Computed values

Co2MnS4 in Fd-3m | DFT-r2SCAN | magnetic moment per atom: 0.00 Bohr magnetons per atom
Ag2Ba2Te2S in R-3m | DFT-PBE | magnetic moment per atom: 0.00 Bohr magnetons per atom
Rb2BaOsO6 in Fm-3m | DFT-r2SCAN | theoretical density: 5.59 g/cm³ | E_coh: 4.66 eV/atom
CdFeS2 in P-4m2 | DFT-HSE06 | calculated band-gap energy: 2.37 eV
Ca2AlVO6 in R-3 | DFT-HSE06 | calculated band-gap energy: 2.93 eV
Pm2Nb3O10 in I4/mmm | DFT-r2SCAN | theoretical density: 6.51 g/cm³ | energy relative to competing phases: 205 meV per atom | N(EF): 0.10 per eV per atom
V2CoB6 in R-3m, ISPIN = 1 | DFT-PBE | average volume per atom: 7.8 A^3/atom
CuGaF6 in R-3 | DFT-r2SCAN | theoretical density: 4.62 g/cm³ | energy relative to competing phases: 21 meV per atom | E_coh: 3.76 eV/atom